DFT results

When monoclinic Sb4SeS3I4 (space group Pm) is calculated with RPBE (remark: doubtful: it includes the strain energy of another functional's geometry), the energy of mixing from SbSI and SbSeI in the P21/m structure is 1.318 meV/atom.

We ran RPBE on orthorhombic Sb2SeSI2 (space group Pmn2_1) (remark: doubtful: it includes the strain energy of another functional's geometry) and found that its energy of mixing from SbSI and SbSeI in the P21/m structure is 2.722 meV/atom.